Computed values

1. free-standing Hf<sub>0.5</sub>Zr<sub>0.5</sub>O<sub>2</sub> slab (parent phase: tetragonal P42/nmc, orientation: (100), cation layers: 8), indices defined for lattice constants 3.6, 3.6, 5.2 Å, hafnium and zirconium occupying alternate planes, double-sided adsorption with 3 H<sub>2</sub>O per side in a 37 Å² cell: one-shot HSE06 on r2SCAN+rVV10 orbitals and geometries (remark: the same calculation in r2SCAN+rVV10 missed its lab check; the bare film is only metastable; it may have no barrier to the lower form; only metastable) average adsorption energy E<sub>ads</sub> per H<sub>2</sub>O molecule, referenced to the clean slab (negative if favourable) -1.332 eV